Task: estimate the transition-state theory on HSE06-D3(BJ)//r²SCAN+rVV10 result for the etch step CHF3(g) → CHF2 (on 1 O) + F (on 2 Zn) (CHF3 breaking its C-F bond) on bare (10-10)-oriented wurtzite ZnO surface (1.34 nm² surface cell) (remark: not checked against measurements; a lower path may exist).
Answer: log10 of the rate of crossing the barrier in s⁻¹ (from the gas at 1 Torr, per free site, 25 °C) -30.9, log10 of the rate of crossing the barrier in s⁻¹ (from the gas at 1 Torr, per free site, 250 °C) -16.8, log10 of the rate of crossing the barrier in s⁻¹ (from the gas at 1 Torr, per free site, 600 °C) -9.0, log10 of the rate constant of crossing the barrier in s⁻¹ (from the adsorbed state, 25 °C) -27.3, log10 of the rate constant of crossing the barrier in s⁻¹ (from the adsorbed state, 250 °C) -10.2 and log10 of the rate constant of crossing the barrier in s⁻¹ (from the adsorbed state, 600 °C) -1.1

Task: estimate the ωB97M-V//r²SCAN+rVV10 result for tetrakis(tert-butoxo)hafnium adsorbed on a full inhibitor layer of butylphosphonic acid (bound by BuPO3H2 + OH* → PC4H10O3* + H2O; 3.4 per nm²) on amorphous SiO2 surface with an OH density of 4.1 nm⁻² (1.45 nm² supercell) (remark: not checked against measurements; crowded by its periodic images; one patch of a glass that a learned potential made; the slab has a lower form).
Answer: molecular adsorption energy (negative if bound) -1.18 eV

Q: What does r²SCAN+rVV10 give for the removal of one surface atom as Cu(g) on initially clean Cu(110) after adsorption of 2.8 S atoms per nm² (0.72 nm² surface cell) (remark: not checked against measurements; an upper bound)?
A: The removal energy (at the easiest site found, with any ligands taken from the surface) is 4.53 eV.

Q: What does rev-vdW-DF2//r²SCAN+rVV10 give for the reaction HfCl4 → HfCl3* + Cl* (opening one of the surface's Si-Si bonds) on Si(100) (2×1) reconstructed surface with every dimer atom capped by one Cl (1.18 nm² supercell) (remark: not checked against measurements)?
A: The reaction energy (from the separated reactants to the adsorbed products) is 1.82 eV.